1. Ba2InTeO6 [Fm-3m]: DFT (r2SCAN) heat of formation -2.18 eV/atom